Computed values

HZO (P-1, #2), W on the Zr site, an ordered alloy by DD-RSH-CAM (remark: spin-orbit coupling matters here, and is left out; less sure for a partly filled d or f shell; a charge may not be stable; the carriers may be the host's own) -> transition level above valence band (-1/-2) 6.08 eV, transition level below conduction band (-1/-2) 0.43 eV
short-circuited Pt(001)/BaTiO3(001)/Pt(001) capacitor with a tetragonal P4mm film, 16 cation planes thick, ending in TiO2 below and BaO above, fcc Pt strained to fit the film, abrupt single-domain model, polarized toward the top interface by PBEsol on r2SCAN+rVV10 geometries (remark: the same calculation in HSE06 missed its lab check) -> electron barrier (interface that the polarization points away from) 0.33 eV, electron barrier (interface that the polarization points toward) 0.86 eV, hole barrier (interface that the polarization points away from) 1.51 eV, hole barrier (interface that the polarization points toward) 0.97 eV
wurtzite GaN with 8.33% Sc on the cation sublattice, (0001) film at +2% biaxial strain, one quasi-random Ga44Sc4N48 cell by DFT (r2SCAN) (remark: the same calculation in r2SCAN+rVV10 missed its lab check) -> optical permittivity perpendicular to c 5.64, optical permittivity along c 5.68
substitutional N on the O site in amorphous In-Ga-O (In:Ga = 1:5), at an O site originally bonded to Ga at 1.87 Å, Ga at 1.89 Å, In at 2.13 Å, Fermi level at the conduction band minimum, against ½N2 and ½O2 by DFT (r2SCAN) (remark: a learned potential made the glass; not checked against measurements, and a related check on crystals missed; a single hole may be bound too weakly; one site in one model) -> formation energy (charge 0) 4.46 eV
a-InGaZnO4 at a low density of 5.53 g/cm³, O atom (bonded to 2 In and 1 Ga; 2.93 Å from the defect) at interstitial H (charge +1; as a hydroxyl; nearest metals In at 2.6 Å, In at 2.6 Å, Ga at 2.8 Å, Zn at 3.1 Å and In at 3.1 Å) by LAK on r2SCAN geometries (remark: such values missed their lab check; a learned potential made the glass; includes a lasting rearrangement of the glass) -> quadrupole coupling C_Q of ¹⁷O 4.48 MHz
diamond cubic Si (Fd-3m), Co on Si's site, charge +1, no free-carrier scattering by HSE06 (partly with r2SCAN force constants) + T-matrix and Boltzmann transport (remark: the same calculation in r2SCAN missed its lab check on dopants that give free carriers; from a small supercell, whose images affect the defect strongly) -> threshold defect concentration (lowering the lattice thermal conductivity at 300 K by 10%) 6.5e+18 cm⁻³, threshold defect concentration (lowering the lattice thermal conductivity at 300 K by 50%) 1.3e+20 cm⁻³
α-aluminum fluoride (R-3c, #167), Cr in an interstitial position by DD-RSH-CAM (remark: a lower state may be missing; less sure for a partly filled d or f shell; the host's gap may be too wide; the guest may have taken a host atom's site; this method missed its lab check) -> transition level above valence band (+3/+2) 5.17 eV, transition level below conduction band (+3/+2) 10.34 eV, transition level above valence band (+1/-1) 13.00 eV, transition level below conduction band (+1/-1) 2.52 eV, transition level above valence band (-1/-2) 14.30 eV, transition level below conduction band (-1/-2) 1.22 eV
a single Sb adatom on Mo(110), unreacted with the surface by DFT (PBEsol) (remark: the same calculation in r2SCAN+rVV10 missed its lab check) -> binding energy against the free atom (positive if bound) 5.03 eV
a-Al2O3 with an OH site density of 7.2 sites/nm², reaction Zr(NMe2)4 → Zr(NMe2)3* + NMe2* (Zr(NMe2)4 = tetrakis(dimethylamido)zirconium), 1.11 nm² cell by r2SCAN+rVV10 (remark: not checked against measurements; one patch of a glass that a learned potential made; other bonds change too; the slab has a lower form) -> reaction energy (from the separated reactants to the adsorbed products, with the surface annealed) -1.42 eV
Al(N(CH3)2)Br2 adsorbed on Al/Sc-terminated Al3Sc(111) by detailed balance with unit sticking on optB88-vdW//rev-vdW-DF2 (remark: the same calculation in rev-vdW-DF2 missed its lab check on binding energies) -> log10 of the desorption rate constant in s⁻¹ (200 °C) -3.7, log10 of the desorption rate constant in s⁻¹ (300 °C) 0.1, log10 of the desorption rate constant in s⁻¹ (400 °C) 2.8
an O vacancy near the interface of HfO2/SiO2 on Si(001), 1.1 Å into the amorphous HfO2 from interface 2, the first interface of SiO2 with HfO2, total charge +1, reaction: H in the O vacancy → the vacancy + H on a nearby anion by hybrid DFT (HSE06) (remark: one path at one site in one model; not checked against measurements) -> forward barrier 3.05 eV
Gd–Ce co-doped polar o-phase HfO2 (Pca2_1) with Gd on 6.25% and Ce on 3.12% of cation sites, compensated by vacancies on 1.56% of O sites, stress-free, one quasi-random Hf29Gd2CeO63 cell, uniform polarization reversal with the polar and spacer layers swapping roles by r2SCAN+rVV10 (remark: another path to the same state is lower; 4f levels left out) -> volume per cation site (at the transition state) 35.68 Å³, computed band gap (at the transition state) 2.17 eV